DFT results

| Formula | Space group | Functional | Result | measured |
|---|---|---|---|---|
| Ca2FeTiO6 | P21/c | r2SCAN+U | ρ_calc 4.23 g cm⁻³; decomposition energy ΔEd (compound minus competing phases) 36 meV/atom; D(EF) 0.18 per eV per atom | - |
| LuLiF4 | No. 88 | r2SCAN | ρ_calc 6.20 g cm⁻³; decomposition energy ΔEd (compound minus competing phases) -21 meV/atom; cohesive energy 5.55 eV atom⁻¹ | density 6.19 g/cm³ (scheelite, single crystal) |